First-principles data

crystal; symmetry; system; theory; remark; ΔQ (+6/+5) [amu^½ Å]; largest atom displacement on changing charge state, +6/+5 [angstrom]
monoclinic HfO2; P21/c; interstitial W, net spin 0 μB at charge +6 and 1 μB at charge +5; HISS; an unsure charge correction; 2.31; 0.11